r²SCAN run on Co3Ag2Cu2 [I4mm] finished: net magnetic moment = 0.76 μB/atom
SevenNet-l3i5+D3(BJ) (machine-learned potential) run on AsGa₄In₂N₅ [P3], neutral missing In atom (4-fold site), 36-atom cell, from the pure elements finished: formation energy = 2.83 eV